Simulation summary

alpha-Al2O3 (R-3c), C on Al's site next to a vacancy of Al, charge -3, C3 symmetry | HSE06 at r2SCAN's lattice | mean separation of the defect's carbon atom from 3 neighbouring oxygen atoms 1.378 Å
alpha-quartz silicon dioxide (No. 154), pair made of sulfur on the oxygen site and carbon on the silicon site, charge +1, C1 symmetry | RPBE at r2SCAN's lattice | mean separation of the defect's carbon atom from 3 neighbouring oxygen atoms 1.303 Å
beta-Ga2O3 (C2/m), interstitial C, charge +4, Cs symmetry | HSE06 at r2SCAN's lattice (remark: further local modes may be missing) | mean separation of the defect's carbon atom from 3 neighbouring oxygen atoms 1.285 Å